First-principles data

Gd₃(BO₃)₂F₃ (No. 15), (310)-oriented surface; r²SCAN; surface energy per unit area 0.8 J m-2
Rb₂SiS₃ (No. 12), (11-1)-oriented surface; r²SCAN; surface energy per unit area 0.2 J m-2
La₂₄BiIn₇O₄₈ (No. 8), (021)-oriented surface; r²SCAN; surface energy per unit area 0.8 J m-2
HfNbC₂ (No. 160), (01-12)-oriented surface; r²SCAN; surface energy per unit area 2.0 J m-2
Y₈C₃O₂ (No. 12), (100)-oriented surface; LDA; surface energy per unit area 1.2 J m-2
CaMgAg (No. 62), (210)-oriented surface; r²SCAN+rVV10; surface energy per unit area 0.8 J m-2
Mo₂N (No. 194), (0001)-oriented surface; r²SCAN; surface energy per unit area 2.5 J m-2
CuSi2Sb3 (Cc), (021) surface; r²SCAN; surface energy per unit area 0.6 J m-2